Simulation summary

La13Gd3O24 (C2) | DFT (r2SCAN) | K_0 122 GPa
C15b ZrNi5 | DFT (r2SCAN) | K_0 197 GPa
orthorhombic Ba2PtSi3 (Pmm2) | DFT (r2SCAN) | K_0 66 GPa
monoclinic RaLu2F8 (C2/m) | DFT (r2SCAN) | K_0 96 GPa
rhombohedral Y2Rh3Cu (R-3m) | DFT (r2SCAN) | K_0 148 GPa
hexagonal Sr2NiCuP2 (P-6m2) | DFT (r2SCAN) | K_0 78 GPa
HfS (P63/mmc) | DFT (r2SCAN) | K_0 158 GPa
cubic TaFe4Sn (F-43m) | DFT (r2SCAN) | K_0 172 GPa
Sc2WRu5B2 (P4/mbm) | DFT (r2SCAN) | K_0 254 GPa
tetragonal Hf4PdPt (P4/mmm) | DFT (r2SCAN) | K_0 151 GPa
monoclinic CuCrW2O8 (C2/c) | r²SCAN+U | K_0 170 GPa
monoclinic BaSrGeSe4 (P21/m) | r²SCAN+rVV10 | K_0 34 GPa
cubic MnPdPtCu (F-43m) | DFT (r2SCAN) | K_0 173 GPa
CH2N4O (P41212) | r²SCAN+rVV10 | K_0 15 GPa
monoclinic vanadium(IV) oxyfluoride (VOF2) (C2) | r²SCAN+U | K_0 31 GPa
monoclinic Ta5Co (C2/m) | DFT (r2SCAN) | K_0 202 GPa
cubic Mg4P6N12Te (I-43m) | DFT (r2SCAN) | K_0 153 GPa
Cu2MgSe2 (R-3m) | DFT (r2SCAN) | K_0 76 GPa
monoclinic La5Ga (C2/m) | DFT (r2SCAN) | K_0 28 GPa
ScTiW2C3 (Cm) | DFT (r2SCAN) | K_0 208 GPa
monoclinic Ni4Rh3 (C2/m) | DFT (r2SCAN) | K_0 228 GPa
Ag2NiVS4 (P-42m) | DFT (r2SCAN) | K_0 32 GPa
rhombohedral ordered TiSe0.5S1.5 (R-3m) | r²SCAN+rVV10 | K_0 38 GPa
cubic LaPd4Sn12 (Im-3) | DFT (r2SCAN) | K_0 80 GPa
rhombohedral Fe3Te4 (R-3) | DFT (r2SCAN) | K_0 35 GPa
tetragonal Y5CuAu4 (P4/mmm) | DFT (r2SCAN) | K_0 90 GPa
tetragonal HoZrSb (I4/mmm) | r²SCAN+rVV10 | K_0 86 GPa
tetragonal Zr4IrBi2 (I4/mcm) | DFT (r2SCAN) | K_0 89 GPa
monoclinic La6As3PSe2 (C2/m) | r²SCAN+rVV10 | K_0 75 GPa
monoclinic SrBiMn2O6 (Cm) | r²SCAN+U | K_0 142 GPa
orthorhombic DyCoSi (Pnma) | DFT (r2SCAN) | K_0 96 GPa
tetragonal Ta2WGa2 (P4/mbm) | DFT (r2SCAN) | K_0 216 GPa